Calculated properties

Formula & Symmetry & Theory & T$_{c}$ obtained from the isotropic Eliashberg equations with the r²SCAN functional [K] \\
\hline
Hf$_{3}$ZrO & C2/m & isotropic Eliashberg theory in r2SCAN & 0.0 \\